Computed values

| Crystal | Symmetry | Case | Functional | Remark | Result |
|---|---|---|---|---|---|
| AgAlS2 | P3m1, trigonal | substitutional Mo impurity at the Ag site, 1 out of 9 | DFT-LDA | - | total spin moment ms of the cell 5.004 Bohr magnetons; largest single-site spin moment (m_max) 3.077 Bohr magnetons |
| Ti5In6 | C2/m, monoclinic | substitutional vanadium impurity at the Ti site (site 2 of 3), 1 out of 15 | DFT (PBEsol) | doubtful | total spin moment ms of the cell 1.957 Bohr magnetons; largest single-site spin moment (m_max) 1.707 Bohr magnetons |
| wolframite-type GaTaO4 | - | substitutional Pt impurity at the Ga site, 25% Pt-doped | LAK | - | total spin moment ms of the cell 1 Bohr magnetons; largest single-site spin moment (m_max) 0.637 Bohr magnetons |
| Mg2Cd2ZnS5 | Cm | Ag substituting for Zn, 1 in 5 | DFT-LDA | doubtful: the moment doesn't fit the electron count, so bands are partly filled on this k-mesh | total spin moment ms of the cell 0.832 Bohr magnetons; largest single-site spin moment (m_max) 0.179 Bohr magnetons |
| Sn3SeTe2 | P-3m1, trigonal | substitutional Cl impurity at the Se site, 1 out of 4 | CAM-B3LYP | doubtful | total spin moment ms of the cell 1 Bohr magnetons |
| ZnWO4 | P2/c, monoclinic | substitutional Cu impurity at the W site, 1 out of 4 | DFT (PBEsol) | - | total spin moment ms of the cell 1 Bohr magnetons; largest single-site spin moment (m_max) 0.332 Bohr magnetons |
| LaVO4 | I41/a, tetragonal | substitutional Cl impurity at the O site, 3.12% Cl-doped | DFT (PBEsol) | - | total spin moment ms of the cell 1 Bohr magnetons; largest single-site spin moment (m_max) 0.625 Bohr magnetons |
| rock-salt BaO | Fm-3m, cubic | substitutional Zr impurity at the Ba site, 1 out of 16 | r2SCAN-L | doubtful | total spin moment ms of the cell 0.430 Bohr magnetons; largest single-site spin moment (m_max) 0.009 Bohr magnetons |
| FeGaAl | I4mm, tetragonal | neutral Al antisite on the Fe site, 27-atom supercell | DFT (PBEsol) | doubtful | total spin moment ms of the cell 1 Bohr magnetons |
| Mg4SnSiO8 | P3m1 | neutral Mg vacancy (site 2 of 2), 42-atom cell | PBEsol+SOC | - | total spin moment ms of the cell 2 Bohr magnetons; largest single-site spin moment (m_max) 0.382 Bohr magnetons; largest magnitude of the atomic orbital moment μL 0.004 Bohr magnetons |
| CsSrF3 | P4/mbm, tetragonal | neutral Cs antisite on the Sr site, 40-atom supercell | DFT (PBEsol) | - | total spin moment ms of the cell 1 Bohr magnetons; largest single-site spin moment (m_max) 0.164 Bohr magnetons |
| Mn2CoAl | F-43m | Cu substituting for Co, 12.5% Cu | r2SCAN meta-GGA | - | total spin moment ms of the cell 66 Bohr magnetons; largest single-site spin moment (m_max) 3.767 Bohr magnetons |
| Al2Ge2O7 | P21/m, monoclinic | substitutional In impurity at the Ge site (site 1 of 2), 1 out of 8 | DFT-LDA | - | total spin moment ms of the cell 1 Bohr magnetons; largest single-site spin moment (m_max) 0.274 Bohr magnetons |
| AgVO3 | P1, triclinic | substitutional Zn impurity at the Ag site (site 2 of 4), 1 out of 8 | GAM | - | total spin moment ms of the cell 1 Bohr magnetons; largest single-site spin moment (m_max) 0.770 Bohr magnetons |
| Ag2CuAsO4 | P1 | Cl substituting for O (site 3 of 4), 1 in 16 | r2SCAN+rVV10 | - | total spin moment ms of the cell 1 Bohr magnetons; largest single-site spin moment (m_max) 0.619 Bohr magnetons |
| scheelite-type CaSeO4 | - | neutral missing Se atom, 24-atom supercell | MS2 | - | total spin moment ms of the cell 2 Bohr magnetons; largest single-site spin moment (m_max) 0.495 Bohr magnetons |